DFT results

m-HfO$_{2}$, complex formed by Lu at the Hf position and Sn at the Hf position, charge +1, spin 1, about C1 symmetry, nucleus: O with 1 Sn at 2.01 Å, 1 Hf at 2.10 Å, 1 O at 2.26 Å and 1 Lu at 2.38 Å, 2.98 Å from the atom with the most spin
functional: r2SCAN on HSE06 geometries
remark: in a test radical the isotropic part was over 25% off the all-electron value
isotropic hyperfine interaction with the oxygen-17 nucleus: -27.2 MHz
¹⁷O dipolar hyperfine coupling T (A∥ = a$_{iso}$ + 2T): -26.9 MHz